First-principles data

ThAgAu2 in Pmmn, (001) surface by RPBE => RPBE-calculated carbon adsorption energy ΔE_C* 2.72 eV, E_ads of CO (RPBE) -0.82 eV, E_ads(C) − E_ads(CO) (RPBE) 3.54 eV